Calculated properties

- thermal ALD of Mo on Mo(321) from MoCl5, then HCOOH, doses: 10 Pa for 2 s then 100 Pa for 10 s, with 5 s purges: a mean-field microkinetic model on RPBE//rev-vdW-DF2 (worse than guessing on published processes) (remark: this model missed its lab check; every site acts as a step edge in the model; etching; that may be false, as this functional puts deposition too far uphill) net Mo deposition per ALD cycle at 300 °C -0.95 atoms/nm², net Mo deposition per ALD cycle at 400 °C -31000 atoms/nm²
- Mo₃Si-on-Mo₃Si(110) thermal ALD (Si-terminated starting surface, MoCl₅ pulse, then SiH₄ pulse, then H₂ pulse), doses: 10 Pa for 2 s then 100 Pa for 10 s then 100 Pa for 10 s, with 5 s purges: a mean-field microkinetic model on optB88-vdW//rev-vdW-DF2 (worse than guessing on published processes) (remark: this model missed its lab check; some by-products' volatility is assumed; self-limited growth, off the film's composition; the amount may depend on the film's assumed reach) net Mo deposition per ALD cycle at 300 °C 2.3 atoms/nm², net Si deposition per ALD cycle at 300 °C 4.5 atoms/nm²
- MoSi₂ film grown by thermal ALD from sequential MoI₄ and SiH₃Cl exposures, in that order, on Si-terminated tetragonal-phase MoSi₂(112), doses: 10 Pa for 2 s then 100 Pa for 10 s, with 5 s purges: a mean-field microkinetic model on r2SCAN+rVV10//rev-vdW-DF2 (worse than guessing on published processes) (remark: this model missed its lab check; growth from the precursor alone may be false; some by-products' volatility is assumed; unlimited, CVD-like growth from an endless supply of gas, off the film's composition, with solid MoI2 favoured) net Mo deposition per ALD cycle at 400 °C 3.5 atoms/nm², net Si deposition per ALD cycle at 400 °C 0.65 atoms/nm²